{"compound": "Na6CeO5", "space_group": "I4mm", "system": "at 300 K", "method": "r²SCAN", "lattice component of thermal conductivity (κ_l) [W/m·K]": 2.3, "phonon thermal conductivity of the isotopically pure crystal [W/m·K]": 2.3, "lattice contribution to the thermal conductivity with 100 nm grains [W/m·K]": 2.0, "phonon thermal diffusivity [mm²/s]": 0.91, "volumetric specific heat at constant volume [MJ/(m³ K)]": 2.56, "anharmonic phonon linewidth as a percentage of phonon frequency (weighted by heat capacity)": 6.5}
{"compound": "Sr2FeO3Cl", "space_group": "P4/nmm", "system": "at 300 K", "method": "r2SCAN+U", "lattice component of thermal conductivity (κ_l) [W/m·K]": 3.9, "phonon thermal conductivity of the isotopically pure crystal [W/m·K]": 4.0, "lattice contribution to the thermal conductivity with 100 nm grains [W/m·K]": 3.1, "phonon thermal diffusivity [mm²/s]": 1.8, "volumetric specific heat at constant volume [MJ/(m³ K)]": 2.25, "anharmonic phonon linewidth as a percentage of phonon frequency (weighted by heat capacity)": 2.8}
{"compound": "Y3GaS6", "space_group": "Cmc21", "method": "r²SCAN", "axial strain ε_a (%) at a volume strain of 1%": 0.29, "percent change in lattice parameter b per 1% change in volume": 0.42, "Δc/c (%) per 1% ΔV/V": 0.29}
{"compound": "SnP2O7", "space_group": "P-1", "system": "at 600 K", "method": "r²SCAN", "κ_ph ∥ a [W/m·K]": 2.1, "b-axis lattice thermal conductivity [W/m·K]": 1.9, "κ_L,c [W/m·K]": 1.8}